Simulation summary

- Ta2PdSe6 (C2/m): rev-vdW-DF2 volume 22.2 Å³ per atom